amorphous mixed oxide of indium, gallium and zinc in the atomic proportions 1:1:4, O atom (bonded to 3 In and 1 Zn; 3.21 Å from the defect) at an O vacancy (charge +2; the missing O was bonded to 1 In, 1 Ga and 1 Zn; nearest metals In at 2.2 Å, Zn at 2.3 Å, Ga at 2.8 Å, Zn at 3.1 Å and Zn at 3.4 Å) by HSE06 on r2SCAN geometries (remark: such values missed their lab check; a learned potential made the glass) -> quadrupole coupling C_Q of ¹⁷O 1.72 MHz
gaseous InMe(iBu), name: isobutyl(methyl)indium by binary-encounter-Bethe (BEB) theory on Hartree-Fock orbitals with an ωB97M-V threshold (remark: not checked against measurements) -> total electron-impact ionization cross section at 8 eV 0.351 Å², total electron-impact ionization cross section at 10 eV 0.906 Å², total electron-impact ionization cross section at 12 eV 1.58 Å², total electron-impact ionization cross section at 15 eV 3.25 Å², total electron-impact ionization cross section at 20 eV 7.19 Å², total electron-impact ionization cross section at 30 eV 12.7 Å²
a-GaZnO (Ga:Zn = 1:1), O atom (of a hydroxyl; neighbours Ga at 1.83 Å (which has 4 O), Zn at 2.00 Å (4 O); H at 1.035 Å; 1.04 Å from the defect) at interstitial H (charge +1; as a hydroxyl; nearest metals Ga at 2.3 Å, Zn at 2.3 Å, Ga at 2.4 Å, Ga at 2.6 Å and Zn at 2.8 Å) by LAK ΔSCF on r2SCAN geometries (remark: a learned potential made the glass; without the cell's charged background, about 0.2 eV higher per unit of positive charge) -> core-level O 1s binding-energy shift (relative to its element's mean in the defect-free film) 1.15 eV
indium gallium zinc oxide (ZnInGaO4) (space group R3m), Na replacing In (Na(In)), modeled as ordered, q = -2 defects at 1E20/cm³, no phonon scattering by electrons or holes by PBEsol (partly with r2SCAN force constants) + T-matrix and Boltzmann transport (remark: the same calculation in r2SCAN missed its lab check on dopants that give free carriers; the defect's scattering is probably a little low; the change in the bonds probably reaches beyond the atoms calculated; the real, disordered material conducts heat much less well) -> lattice thermal conductivity at 300 K (perpendicular to c) 21.4 W/(m K), lattice thermal conductivity at 300 K (along c) 16.7 W/(m K)
amorphous In-Ga-Zn oxide (In:Ga:Zn = 5:1:6), Zn atom (bonded to 4 O; 3.12 Å from the defect) at an O vacancy (charge 0; the missing O was bonded to 2 In and 2 Zn; nearest metals Zn at 1.7 Å, In at 1.8 Å, In at 2.0 Å, Zn at 2.4 Å and Zn at 3.1 Å) by LAK on r2SCAN geometries (remark: such values missed their lab check; a learned potential made the glass) -> quadrupole coupling C_Q of ⁶⁷Zn -15.6 MHz
m-hafnia, interstitial Ir atom (Ir(i)), charge -1, atom: O with 1 Ir at 2.00 Å and 3 Hf at 2.13 to 2.21 Å, 2.0 Å from the defect by r2SCAN ΔSCF (remark: such values missed their lab check) -> core-level O 1s binding-energy shift (relative to the same site in the perfect crystal) 0.52 eV, core-level O 1s binding-energy shift (relative to the mean over O's sites in the perfect crystal) 0.28 eV, initial-state part of the O 1s shift (relative to the same site in the perfect crystal) 0.75 eV, final-state (screening) part of the O 1s shift (relative to the same site in the perfect crystal) -0.23 eV
*COH → *CO + *H on the Al/Co-terminated CoAl(110) facet by rev-vdW-DF2 (remark: not checked against measurements) -> reaction energy (each species adsorbed separately) -1.27 eV
isolated neutral K–Sr diatomic system, lowest state identified, atoms colliding head-on, vs. initial relative kinetic energy by scalar-relativistic LDA (remark: not checked against measurements) -> distance of closest approach (at 1000 eV) 0.548 Å, distance of closest approach (at 3000 eV) 0.376 Å